Calculated properties

crystal, system, functional, remark, result
clean CoSi₂(111) with the surface stacking sequence Si/Co/Si, "C atom (in C2F3O; bonded to O and C, and to Co of the surface) of reacted CF3COOH (split into OH (on Co and Si) and C2F3O (on Co and Si)), coverage = 0.91/nm2", RPBE ΔSCF on r²SCAN+rVV10 geometries, not checked against measurements; other products may be lower, work-function-corrected C 1s BE shift (adsorbate-free surface Φ added) relative to C bonded to 2 O and C in gas-phase CF₃COOH -5.99 eV
"AlN(0001), with NH2 on three in four of the top Al atoms and NH3 on the rest, carrying the product of Mo(CO)6 → Mo(CO)5* + CO", "reaction Mo(CO)5* + H2 → Mo(CO)4(H2)* + CO, 1.00 nm² cell", optB88-vdW//r²SCAN+rVV10, not checked against measurements; a lower path may exist; the ligand could probably leave far faster unaided; the polar slab has an unscreened field; the saddle may be that of another motion, surface reaction barrier starting from the adsorbed state 1.41 eV; saddle-point energy relative to the isolated reactants 1.30 eV
an O vacancy in a stack of amorphous HfO2 between W(110) electrodes with 6.2 more O per nm², "1.5 Å from the electrode's outer plane at interface 1, at a site bonded to 1 Hf + 2 W, 8.8×10¹³ per cm²", HSE06, one site in one model, "number of electrons the electrode gains from the defect, from Bader analysis 0.98"
Si dangling bond (backed by two Si and one O) with added OH near the interface of HfO2 on Si(001), "interface 2 (lower Si(001) face in contact with HfO₂), 0.6 Å into the Si", r2SCAN, "one site in one model; the site was built around H, so may be tight; a lower structure may be missing; not checked against measurements", "free-radical OH binding energy (positive for binding), total charge 0 unchanged 5.33 eV; binding energy (positive if bound) relative to a free OH radical (Fermi level at the VBM of Si) 5.33 eV; binding energy (positive if bound) relative to a free OH radical (Fermi level at mid-gap of Si) 5.33 eV; binding energy (positive if bound) relative to a free OH radical (Fermi level at the CBM of Si) 5.32 eV"
amorphous Ga-Zn oxide (Ga:Zn = 5:1), "Ga atom (bonded to 4 O; 2.60 Å from the defect) at interstitial H (charge +1; as a hydroxyl; nearest metals Ga at 2.4 Å, Ga at 2.6 Å, Ga at 2.6 Å, Ga at 2.8 Å and Ga at 3.4 Å)", HSE06 on r²SCAN geometries, such values missed their lab check; a learned potential made the glass; includes a lasting rearrangement of the glass, NQCC C_Q for Ga-71 15.1 MHz
H-terminated Si(100)-(2×1) (one H per dimer atom), "O atom (in COS; bonded to C) of reacted COS (inserted into a surface Si-Si bond), coverage = 0.85/nm2", r²SCAN on r²SCAN+rVV10 geometries, other products may be lower, ground-state Bader charge of O -1.11 e
the reaction Rh(cyclo[CH2CH2CHCHCH2CHCHCH])(EtCp)* → Rh(EtCp)* + cyclo[CH2CH2CHCHCH2CHCHCH]* on Rh(111), -, optB88-vdW//rev-vdW-DF2, the same calculation in rev-vdW-DF2 missed its lab check; DFT didn't follow the whole path, activation energy (E_a) relative to the adsorbed reactant state 1.03 eV
amorphous InGaZnO4 (cooled at 270 K/ps), "In atom (neighbours O at 2.05, 2.16, 2.20, 2.21, 2.28 and 2.30 Å; nearest metal Zn at 2.73 Å; 4.7 Å from the defect) at an O vacancy (charge +1; the missing O was bonded to 1 In, 1 Ga and 2 Zn; nearest metals Ga at 1.7 Å, In at 2.4 Å, Zn at 2.4 Å, Zn at 2.9 Å and Zn at 3.4 Å)", LAK on r²SCAN geometries, not checked against measurements; a learned potential made the glass; the structure isn't a minimum in HSE06; the isotropic part lacks core polarization; this form is never the stable one in HSE06, ¹¹⁵In isotropic hyperfine coupling constant 26.0 MHz; ¹¹⁵In hyperfine coupling tensor principal component (smallest in magnitude) 24.2 MHz; second-strongest principal hyperfine coupling to the indium-115 nucleus 24.3 MHz; A_max(¹¹⁵In) (hyperfine principal value of largest magnitude) 29.4 MHz